substitutional Zr on the Ti site in amorphous Ti35Al15N50 (averaged over sites) was studied in r²SCAN (remark: not checked against measurements; a learned potential made the glass; some hops don't start from their lowest state; only 2 sites gave a value; sites were chosen for an easy hop of the host's atom), where its binding energy to a neighboring Ti vacancy (positive = attractive) equals 0.16 eV and its vacancy-hop activation energy relative to Ti self-diffusion (migration barrier difference minus binding energy) equals -0.49 eV. substitutional Ir on the Ti site in amorphous TiN (averaged over sites) was studied in r²SCAN (remark: not checked against measurements; a learned potential made the glass; only 1 site gave a value; sites were chosen for an easy hop of the host's atom), where its binding energy to a neighboring Ti vacancy (positive = attractive) equals 0.00 eV and its vacancy-hop activation energy relative to Ti self-diffusion (migration barrier difference minus binding energy) equals -0.07 eV.